| formula | space group | method | result |
|---|---|---|---|
| BeRbAs | C2/m | r2SCAN+rVV10 | crystallographic density Dx 3.41 g/cc; E_coh 3.11 eV per atom |
| LuHf2O8As | I-42m | r²SCAN | magnetization M 0.0 μB/atom |
| Ru2ZrGe | Fm-3m | GGA-PBE | calculated band gap 0.0 eV |
| Rh3Mg3Gd | R3c | GGA-PBE | magnetization M 0.0 μB/atom |